{"formula": "tellurobismuthite (bismuth telluride)", "xc": "rev-vdW-DF2", "computed lowest direct bandgap [eV]": 0.31, "expt.": "smallest direct gap = 0.18 eV"}
{"formula": "NbFeCo4Al2", "sg": "P4/mmm, No. 123", "xc": "r²SCAN", "mass per unit volume [g/cm^3]": 7.36, "ΔE vs. competing phases [meV/atom]": 37, "cohesive energy (E_coh) [eV per atom]": 5.04, "density of states at the Fermi energy [per eV per atom]": 0.34}
{"formula": "RhGe3BP4", "sg": "P1, No. 1", "xc": "HSE06", "computed lowest direct bandgap [eV]": 1.82}
{"formula": "HfGeBr6", "sg": "R-3", "xc": "an optimally tuned hybrid with spin-orbit coupling", "computed VBM–CBM gap [eV]": 3.44}
{"formula": "Li6PdBr8", "sg": "Immm, No. 71", "xc": "r²SCAN", "magnetization M [Bohr magnetons per atom]": 0.00}
{"formula": "Na2Fe2TeSe3", "sg": "C2", "xc": "r²SCAN", "computed VBM–CBM gap [eV]": 0.88}
{"formula": "CuNiO2", "sg": "C2/m, No. 12", "xc": "r²SCAN+U", "largest atomic magnetic moment [Bohr magnetons]": 1.63, "FM stabilisation energy against the most favourable competing order [meV per magnetic atom]": -69.7}
{"formula": "Be2(BO3)Br", "sg": "C2, No. 5", "xc": "r²SCAN+rVV10", "elastic shear modulus [GPa]": 39.7, "Young's modulus [GPa]": 101}
{"formula": "NiMn2Cr2O8", "sg": "P1, No. 1", "xc": "r²SCAN", "remark": "the magnetic order is undecided", "largest atomic magnetic moment [Bohr magnetons]": 2.39, "Js [T]": 0.19}
{"formula": "SrRh2Bi2", "sg": "I4/mmm, No. 139", "xc": "r²SCAN+rVV10", "remark": "the magnetic order is undecided", "largest atomic magnetic moment [Bohr magnetons]": 0.40, "Js [T]": 0.09, "abs((N_↑ − N_↓)/(N_↑ + N_↓)) at EF [%]": 4, "FM stabilisation energy against the most favourable competing order [meV per magnetic atom]": 0.0}
{"formula": "Mn5AlGe2", "sg": "Cmcm, No. 63", "xc": "r²SCAN", "E_f [eV per atom]": -0.19}
{"formula": "Hg3SeS2", "sg": "C2, No. 5", "xc": "r²SCAN+D4", "E_f [eV per atom]": -0.25}